DFT results

Crystal  System  Functional  Remark  IR intensity per cell from the dynamic dipole normal to the surface [km/mol]
amorphous SiO2 with a surface OH density of 4.1 nm⁻²  band of the Si-O stretch of OH bonded to Si (mixed with the motion of the slab's own bonds; 4 modes per cell) at the reacting site after the step O-H* + SiMe3(NEt2) → O-SiMe2(NEt2)* + CH4, computational cell 1.5 nm² in area  rev-vdW-DF2  not checked against measurements; one small patch, and a learned potential made the glass; the product may have lower forms  140